DFT results

transition-state theory on ωB97M-V//r²SCAN+rVV10 gives tricarbonyl(trimethylenemethane)ruthenium adsorbed on a full inhibitor layer of CF3COOH (bound by CF3COOH + OH* → C2O2F3* + H2O; 3.4 per nm²), less one molecule per cell, on a-SiO2 with an OH site density of 4.1 sites/nm² (1.45 nm² supercell) (remark: not checked against measurements; one patch of a glass that a learned potential made; the slab has a lower form; with estimated vibrations) an Arrhenius Ea for molecular desorption at 250 °C of 0.56 eV, a 150 °C rate constant for desorption as the intact molecule, as log10(k/s⁻¹) of 10.8, a 250 °C rate constant for desorption as the intact molecule, as log10(k/s⁻¹) of 12.2 and a 350 °C rate constant for desorption as the intact molecule, as log10(k/s⁻¹) of 13.0.